| formula | symmetry | system | functional | remark | result | observed |
|---|---|---|---|---|---|---|
| GaAl3As3P | R3m | - | GFN1-xTB (tight binding) | - | G_VRH 31.09 GPa; VRH Young's modulus 80.44 GPa; C11 113.8 GPa; C12 44.59 GPa; C13 36.73 GPa; C33 121.2 GPa | - |
| tetragonal AuZr2 | I4/mmm, #139 | - | DFT-LDA | - | lowest zone-center optical phonon frequency (negative if imaginary) 94.78 1/cm | - |
| trigonal YGaN2 | P3m1, #156 | under biaxial strain of -2.4% in the (0001) plane | GGA-PBE | - | average volume per atom 14.9 A^3/atom | - |
| cubic Ni3Si | Pm-3m, #221 | under biaxial strain of +1% in the (001) plane | GGA-PBEsol | - | average volume per atom 10.5 A^3/atom | - |
| orthorhombic ordered Ba0.5Ca0.5TiO3 | Cmcm, #63 | in the SrCaTi2O6 lattice | GGA-PBE | - | calculated smallest valence-to-conduction band gap at the same k-point 2.010 eV | - |
| orthorhombic PdS2 | Pbca | - | rev-vdW-DF2 | - | formation energy from the elements -0.39 eV/atom | formation enthalpy -18.7 kcal/mol (298 K) |
| monoclinic Si8C7Ge | Pm, #6 | +2.25% strain applied along the [001] axis | PET-OMat-S (machine-learned potential) | - | strain energy per atom 5.588 meV atom⁻¹; uniaxial stress (tension positive) 6.782 GPa | - |
| CdNiFe4O8 | R3m | on the lattice of MgNiFe4O8 | r²SCAN | - | calculated energy band gap 0.55 eV | - |
| orthorhombic PbH4 | Cmcm, #63 | in the SnH4 lattice | GGA-PBEsol | - | mean nearest-neighbour distance 1.098 Å; average of the 3 shortest interatomic distances from the Pb site 2.649 Å | - |
| rhombohedral Zn2HfSiO6 | R3, #146 | - | GGA-PBEsol | - | calculated energy band gap 3.52 eV | - |
| orthorhombic NiAsS | Immm, #71 | - | PET-OMat-S (machine-learned potential) | - | lowest zone-center optical phonon frequency (negative if imaginary) -27.37 1/cm | - |
| Al4P2AsSb | Pmm2 | at 2 GPa | revTPSS | - | average volume per atom 22.6 A^3/atom | - |
| HfZrO4 | Pmmn | - | WC | - | calculated smallest valence-to-conduction band gap at the same k-point 4.208 eV | - |
| trigonal CrWHfN3 | P3m1, #156 | - | PET-OMat-S (machine-learned potential) | not the ground state | bulk modulus 250 GPa | - |
| monoclinic Sc2SbFeO6 | Cm, #8 | - | B3LYP | - | calculated energy band gap 2.48 eV | - |
| tetragonal CoFePdNi5 | P4/mmm, #123 | - | GGA-PBE | - | magnetic moment 1.07 μ_B/atom | - |